formula; symmetry; lab value; functional; result
S; Pnnm; S (native sulfur, Fddd): band gap = 2.6 eV (approximate); r2SCANh; calculated electronic band gap 3.0 eV
Co5Hg; Cmmm; -; r²SCAN; cell volume per atom 12 Å^3/atom